r2SCAN ΔSCF on r2SCAN+rVV10 geometries gives an N atom (in C9H17N2Zr; bonded to 2 C and Zr) of the adsorbed product of the step O-H* + ZrCp(NMe2)3 → O-Zr(C5H5)(NMe2)2* + HNMe2 on hydroxylated bixbyite In2O3(111), with 3.4 bridging OH per nm² (coverage 0.56 per nm²) (remark: not checked against measurements; the product may have lower forms) a core-level N 1s binding-energy shift (relative to N bonded to 2 C and Zr in gaseous ZrCp(NMe2)3, a mean over 3 such atoms) of -0.24 eV, an initial-state part of the N 1s shift (relative to N bonded to 2 C and Zr in gaseous ZrCp(NMe2)3, a mean over 3 such atoms) of 0.93 eV and a final-state (screening) part of the N 1s shift (relative to N bonded to 2 C and Zr in gaseous ZrCp(NMe2)3, a mean over 3 such atoms) of -1.17 eV.
TASK on r2SCAN geometries gives monoclinic β-Ga2O3 (C2/m) with 4.17% of the Ga atoms replaced by V (1.6×10²¹ cm⁻³) (periodic neutral impurity centers of C1h symmetry, 6 O in the first coordination shell, pristine r2SCAN lattice vectors, non-SOC calculation) (remark: not checked against measurements) a theoretical mean energy of the third-lowest majority-spin impurity band in the gap (above the valence band edge) of 3.51 eV, a theoretical bottom of the third-lowest majority-spin impurity band in the gap (above the valence band edge) of 3.49 eV, a theoretical top of the third-lowest majority-spin impurity band in the gap (above the valence band edge) of 3.52 eV, a filling of the third-lowest majority-spin impurity band in the gap of 0.0 %, a share on V of the third-lowest majority-spin impurity band in the gap of 89 % and a share on V's neighbors of the third-lowest majority-spin impurity band in the gap of 8 %.
r2SCAN+rVV10 gives a Ge dangling-bond centre with two Ge and one Si neighbours near the interface of SiO2 and relaxed Si0.25Ge0.75(001) (0.5 Å into the Si0.25Ge0.75 from interface 2, total charge 0, reaction: Ge• + HCl → Ge-Cl + H) (remark: one path at one site in one model; not checked against measurements) an energy of the initial state relative to the neutral dangling bond alone and HCl in the gas of -0.36 eV, an energy of the final state relative to the neutral dangling bond alone and HCl in the gas of 0.79 eV and a reaction energy from separated reactants to separated products of 0.92 eV.
r²SCAN predicts that Zn-site Al in zincite (ZnO) (charge +1, C3v symmetry, local vibrational mode: the 4th highest of 5, 2-fold degenerate, in a phonon gap) has a share of the mode's kinetic energy (on the defect's Al) of 0.29, a share of the mode's kinetic energy (on an O 1.79 Å from the defect's Al, the highest in share of 4 such) of 0.11, a share of the mode's kinetic energy (on an O 1.79 Å from the defect's Al, the 2nd highest in share of 4 such) of 0.10, a share of the mode's kinetic energy (on an O 1.79 Å from the defect's Al, the 3rd highest in share of 4 such) of 0.10, a share of the mode's kinetic energy (on an O 1.79 Å from the defect's Al, the 4th highest in share of 4 such) of 0.05 and a share of the mode's kinetic energy (on a nearby Zn, the highest in share of 4 such) of 0.04.
RPBE//r2SCAN+rVV10 predicts that a neutral Bi atom on Si's site in clean Si(001)-2×1, strained by −1.5% in its plane (2.29 nm² cell) (remark: r2SCAN+rVV10 missed its lab check; may include the trapping of the dopant's carrier; the reference's carrier lies at the surface, so it depends on that one's depth) has a segregation energy from the ninth atomic layer to the sixth atomic layer (negative if favourable) of -0.13 eV.
r²SCAN gives a germanium dangling bond back-bonded to three germanium atoms near the interface of HfO2 with Ge(001) (0.7 Å into the Ge from interface 2, the lower (001) face of Ge against HfO2, total charge 0, reaction: Ge-H + H′2 → Ge-H′ + HH′) (remark: one path at one site in one model; an end point may not be fully relaxed; more than one step, with one saddle converged; the path dips below its start; not checked against measurements) a forward barrier of 1.19 eV.
one-shot HSE06 on r2SCAN+rVV10 orbitals and geometries predicts that an unsupported 6-cation-layer (111) slab cleaved from ferroelectric o-ZrO2 (Pca21) (1×2 slab, polar c axis, OH⁻ and H⁺ adsorbed on the positive and negative faces respectively (2 each), 2 La-for-Zr substitution and 1 O vacancy, counts per 92 Å² cell, dopants mid-slab) (remark: not checked against measurements; sensitive to the arrangement of H; the k-mesh can miss a band edge) has an ionisation energy (polarization's positive face) of 6.52 eV, an ionisation energy (polarization's negative face) of 7.05 eV, an electron affinity (polarization's positive face) of 1.62 eV, an electron affinity (polarization's negative face) of 2.15 eV and a theoretical band gap (counting any surface states) of 4.9 eV.
r²SCAN predicts that Cl on Te's site next to interstitial H in zinc-blende CdTe (space group F-43m) (charge 0, Cs symmetry, local vibrational mode: the 4th highest of 4) has a share of the mode's kinetic energy (on the defect's Cl) of 0.86, a share of the mode's kinetic energy (on a Cd 2.63 Å from the defect's Cl, the higher in share of 2 such) of 0.04, a share of the mode's kinetic energy (on a Cd 2.63 Å from the defect's Cl, the lower in share of 2 such) of 0.04 and an angle of the motion from a ⟨110⟩ direction (for the defect's Cl) of 0 degrees.
PBE0-D3(BJ)/SMD//B3LYP-D4 with no outer waters gives the aqueous conversion of [Ce(C6H4O2)2(C6H5O2)(OH)]³⁻ (roughly octahedral, doublet, ligand bound by 5 phenolic O, protonated at phenolic O) to [Ce(C6H4O2)3]³⁻ (octahedral, doublet, ligand bound by 6 phenolic O) (balanced by liquid water; ligand, in any protonation state: catecholate) (remark: not checked against measurements) a standard Gibbs energy change at 25 °C of -15.0 kJ/mol.
HSE06 on r2SCAN geometries gives an O atom (bonded to 1 Ga and 2 Zn; 2.99 Å from the defect) at an O vacancy (charge 0; the missing O was bonded to 1 Ga and 3 Zn; nearest metals Ga at 1.6 Å, Zn at 1.6 Å, Zn at 2.1 Å, Zn at 2.4 Å and Ga at 3.4 Å) in non-crystalline In–Ga–Zn oxide with [In]:[Ga]:[Zn] = 1:3:6 (remark: such values missed their lab check; a learned potential made the glass) a quadrupole coupling C_Q of ¹⁷O of 5.15 MHz.
HSE06 at r2SCAN's lattice predicts that the complex formed by Ga-site Mg and Ga-site B in cubic GaAs (charge -1, Cs symmetry, local vibrational mode: the 2nd highest of 6) has a harmonic wavenumber (64-site cell, one k-point) of 521 cm-1.
HSE predicts that Si-site Cd in zinc-blende SiGe (an ordered alloy, charge -1, spin 1/2, about Cs symmetry, nucleus: Ge with 4 Si at 2.40 to 2.41 Å, 3.79 Å from the atom with the most spin, mean of 2 alike) (remark: sensitive to the k-mesh; the isotropic part lacks core polarization) has a principal ⁷³Ge hyperfine value (smallest in size) of -5.06 MHz, a principal ⁷³Ge hyperfine value (middle in size) of -5.31 MHz and a principal ⁷³Ge hyperfine value (largest in size) of -11.8 MHz.